Simulation summary

[DFT-r2SCAN] L12 Pt3Sn (space group Pm-3m), Cd_Sn defect, 1 in 8: lattice constant a = 4.021 Å, mean distance from the doped site to its 12 nearest neighbours = 2.851 Å, change in volume per atom = -0.307 %
[optB88-vdW] CdSnP2 chalcopyrite (remark: doubtful: the gap is so narrow that the bands may be crossed or inverted): calculated band gap = 0.12 eV [expt.: band gap = 1.15 eV (chalcopyrite)]